compound; symmetry; case; functional; result
orthorhombic SnAg3; -; (100) slab, thickness t = 4.9 Å; PBE; "nearest-neighbor distance averaged over all atoms 2.986 Å; slab thickness d between the centres of the outermost atoms 2.592 Å; smallest interatomic separation 2.983 Å"
CsK3Se5S; P1; -; PET-OMAD-S+D3(BJ) (machine-learned potential); "shear sound speed (polycrystalline) 1.758 km/s; Debye temperature from elastic constants 191.9 K"
ordered Mo0.5W0.5PO5; P4mm, tetragonal; -; PET-OMat-S (machine-learned potential); compression modulus 124 GPa
Ta2O5; Cmmm; (010) surface, 13.0 Å film; PBEsol; surface energy per unit area 0.75 J/m²